{"compound": "Cd2STe", "space_group": "P-4m2", "system": "-0.75% biaxial strain in the (001) plane", "method": "PET-OMat-S (machine-learned potential)", "energy relative to the unstrained cell [meV/atom]": 0.507, "mean in-plane stress, positive in tension [GPa]": -0.352}
{"compound": "antifluorite Rb2S", "space_group": "Fm-3m", "system": "+1.2% biaxial strain in the (110) plane", "method": "PBEsol", "energy relative to the unstrained cell [meV/atom]": 0.606, "mean in-plane stress, positive in tension [GPa]": 0.343}
{"compound": "GaAlPSb", "space_group": "Pmm2", "method": "PBEsol", "formation energy [eV/atom]": -0.2}
{"compound": "Zr2N2S", "space_group": "P-3m1", "system": "-1% biaxial strain in the (0001) plane", "method": "PBEsol", "longitudinal speed of sound in a polycrystal [km/s]": 7.182, "transverse speed of sound in a polycrystal [km/s]": 3.877, "elastic Debye temperature [K]": 533.7}